DFT results

IrPt$_4$ (I4/m); MACE-MPA-0 (machine-learned potential); atomic volume: 15 Å3/atom
Nb$_2$Ta (C2/m), +1% uniaxial strain along [100]; MACE-MPA-0 (machine-learned potential) (remark: without LO-TO splitting); highest phonon wavenumber at q = 0 (without LO–TO splitting): 180 cm^-1
Pt7Ni2 (P-31m), +2.4% biaxial strain in the (11-20) plane; PBEsol+SOC; DOS within ~0.2 eV of E$_F$: 1.678 states/eV per atom; highest spin moment of any atom: 0.802 μ_B; maximum magnitude of the site-projected orbital moment: 0.084 μ_B
Sc2ZrInO (scandium zirconium indium oxide) (P4/mmm); MS-PBEl; DOS within ~0.4 eV of E$_F$: 0.718 states/eV per atom
rhombohedral LaFeO3 (R-3c), -1.2% biaxial strain in the (0001) plane; BEEF-vdW (remark: doubtful); strain energy E$_s$: 2.473 meV per atom; mean in-plane normal stress in the tension-positive convention: -2.943 GPa
CO$_2$ (carbon dioxide) (P4$_2$/mnm), at 6 GPa; PBEsol+D3(BJ); lowest zone-center optical phonon frequency (negative if imaginary): 160.1 cm^-1
Te$_5$Se$_3$O$_{18}$ (R3); DFT (LDA); electron band mass: 1.69 m_e
Ru$_2$GeAl (P4/mmm); optB86b-vdW; atomic volume: 13 Å3/atom